{"formula": "Ru5RhPt2", "sg": "P3m1", "case": "(11-20) surface, 4.1 Å film", "xc": "r2SCAN+SOC", "remark": "doubtful: it includes the strain energy of another functional's geometry", "surface energy [J/m2]": 2.90}
{"formula": "Mg3Se4Zn", "sg": "P-43m", "case": "Sb_{Se} center, 1 in 16", "xc": "r2SCAN+D3(BJ)-ATM", "net spin moment of the cell [μB]": 1, "largest spin moment on one atom [μB]": 0.279}
{"formula": "Ca2O3S3Ti2", "sg": "Fmm2", "xc": "PBEsol", "remark": "doubtful: the cell and its end members may not have kept one structure", "energy of mixing from CaTiO3 and CaTiS3 in the I4/mcm structure [meV/atom]": 32.99}
{"formula": "CoNi2Pt3", "sg": "C2/m", "xc": "EAM (force field)", "bulk modulus [GPa]": 219}
{"formula": "RhPt8Pd2", "sg": "C2/m", "xc": "r2SCAN", "formation energy [eV/atom]": -0.02}
{"formula": "Mn(0001) slab", "sg": "P6_3/mmc", "case": "9.9 Å film", "xc": "vdW-DF2", "work function [eV]": 4.91, "experimental value": "Mn (bcc): work function 4.1 eV"}
{"formula": "CuMn3O4", "sg": "Fmmm", "xc": "r2SCAN", "magnetic moment [μB/atom]": 1.32}
{"formula": "Cd5HgMgTe7", "sg": "P1", "case": "Hg_{Cd}⁰ center (site 2 of 5), 28-atom cell", "xc": "HSE06", "mean outward shift of the defect site's first shell of neighbours [Å]": 0.002, "largest shift of a host atom [Å]": 0.005}
{"formula": "CaIrSn", "sg": "P4/nmm", "case": "(100) surface, 6.6 Å film", "xc": "TASK", "remark": "doubtful", "density of states within about 0.2 eV of the Fermi level [states/eV per atom]": 0.444}
{"formula": "CrLiSe2", "sg": "R-3m", "xc": "PBEsol", "electron effective mass [m_e]": 0.80}
{"formula": "CaLaN4", "sg": "C2", "case": "H_{i}⁰ center, 24-atom cell", "xc": "LDA", "density of states within about 0.4 eV of the Fermi level [states/eV per atom]": 0.415}
{"formula": "Bi3Mn2", "case": "(0001)-oriented film, about 9 Å thick", "xc": "HSE06", "work function [eV]": 3.82}
{"formula": "Al2CuSc3(101) slab", "sg": "P4/mmm", "case": "12.3 Å film", "xc": "PBEsol", "surface energy [J/m2]": 1.70}
{"formula": "Ni3Sn-type InNi3", "case": "W_{Ni} center, 1 in 18", "xc": "PBEsol", "substitution energy [eV]": 0.81}
{"formula": "AsGaInP", "sg": "P222_1", "xc": "r2SCAN", "lattice constant a [Å]": 5.767, "lattice constant b [Å]": 5.818, "lattice constant c [Å]": 5.762}
{"formula": "ZrMnGe", "sg": "I4/mmm", "case": "(100) surface, 11.3 Å film", "xc": "PET-OMat-S (machine-learned potential)", "surface energy [J/m2]": 1.93}
{"formula": "stannite Cu2GeSe4Zn", "case": "Si_{Se} center, 1 in 16", "xc": "r2SCAN+D3(BJ)", "substitution energy [eV]": 2.35}
{"formula": "Hf3Zr3CN3", "sg": "Cm", "case": "Ta substituting for Hf (next to 3 N), 1 in 9", "xc": "PBEsol", "substitution energy [eV]": 0.61}
{"formula": "Ga5P4Sb(100) slab", "sg": "I-4", "case": "4.4 Å film", "xc": "PBEsol", "work function [eV]": 4.65}
{"formula": "AuBe12", "sg": "I4/mmm", "xc": "r2SCAN", "density of states within about 0.4 eV of the Fermi level [states/eV per atom]": 0.223}
{"formula": "BrCuO2", "case": "(11-20)-oriented film, about 9 Å thick (on the ordered crystal's own axes), with Ni for the outermost Cu", "xc": "PBEsol", "magnetic moment [μB/atom]": 0.16}
{"formula": "Ba2FeO6Ti", "sg": "Fm-3m", "case": "Mo_{Ti} center, 1 in 4", "xc": "HSE06", "remark": "doubtful: it includes the strain energy of another functional's geometry", "substitution energy [eV]": -0.69}
{"formula": "Ge2Pt3SiTi3(100) slab", "sg": "Imm2", "case": "4.2 Å film", "xc": "r2SCAN", "mean distance to the nearest neighbour [Å]": 2.445, "distance between the film's outermost nuclei [Å]": 2.362, "shortest distance between two atoms [Å]": 2.395}
{"formula": "BrCl3Cs2I2Sn", "sg": "Fmm2", "xc": "HSE06", "volume [Å³/atom]": 39.3}
{"formula": "C2Mn4PtV", "sg": "Immm", "xc": "PBEsol", "formation energy [eV/atom]": -0.27}
{"formula": "HfS3SnTe", "sg": "P3m1", "case": "Cl_{S} center (site 1 of 3), 1 in 12", "xc": "HSE06+D3(BJ)", "density of states within about 0.4 eV of the Fermi level [states/eV per atom]": 0.316}
{"formula": "Mg6SSeTe4", "sg": "C2", "xc": "GLLB-SC", "remark": "doubtful", "hole mass (harmonic mean over directions) [m_e]": 0.620}
{"formula": "Al3GaBP5", "sg": "Cm", "xc": "r2SCAN", "mean distance from B to its 4 nearest neighbours [Å]": 2.078, "mean distance from Ga to its 4 nearest neighbours [Å]": 2.354}
{"formula": "GaRu4SiV2", "sg": "P4_2/mmc", "xc": "HLE17", "magnetic moment [μB/atom]": 0.21}
{"formula": "CdPb2SeTe2", "sg": "C2/m", "xc": "HSE06", "formation energy [eV/atom]": -0.48}
{"formula": "Ca2Ga3Ni2(100) slab", "sg": "C2/m", "case": "8.9 Å film", "xc": "PBEsol", "surface energy [J/m2]": 1.10}
{"formula": "Mo3Ir", "sg": "Pm-3n", "case": "Bi substituting for Mo, 1 in 24", "xc": "MS-PBEl", "density of states within about 0.4 eV of the Fermi level [states/eV per atom]": 1.003}